First-principles data

HgMnS$_{2}$ (Cm), under biaxial strain of -1.6% in the (001) plane | PBE | net spin moment 0.0 Bohr magnetons per atom
NaSbVO$_{4}$ (P4$_{3}$22) | r²SCAN | net spin moment 0.0 Bohr magnetons per atom
K$_{2}$Co$_{2}$Ge$_{2}$O$_{7}$ (Ama2) | r²SCAN | net spin moment 0.0 Bohr magnetons per atom
MnPO$_{3}$, atomically thin sheet | PBE (remark: not the ground state) | net spin moment 1.0 Bohr magnetons per atom
Ni$_{4}$Ge$_{3}$As$_{9}$ (Cm) | PBE | net spin moment 0.0 Bohr magnetons per atom
MnFeCo$_{3}$Pd$_{3}$ (P4mm), biaxially strained by +1.6% in the (001) plane, cell otherwise fixed | RPBE | net spin moment 1.6 Bohr magnetons per atom
Sr2GaMnO5F (Pmmm), +4.5% shear strain between [100] and [001] | r²SCAN (remark: not the ground state) | net spin moment 0.3 Bohr magnetons per atom
VHf2NbO8 (I-4) | AM05 | net spin moment 0.2 Bohr magnetons per atom
VReS₂Se₂ (#187) | LDA | net spin moment 0.1 Bohr magnetons per atom
beta-manganese monoboride, under biaxial strain of +4.5% in the (001) plane | LDA (VWN) | net spin moment 0.9 Bohr magnetons per atom; vs measured: unstrained MnB (FeB type, Pnma): saturation moment per atom = 0.915 μB
BaVP$_{2}$O$_{8}$ (C2/c) | PBE+U | net spin moment 0.1 Bohr magnetons per atom
MgCr$_{4}$O$_{8}$ (F$\bar{4}$3m), under biaxial strain of +1% in the (001) plane | PBE | net spin moment 0.8 Bohr magnetons per atom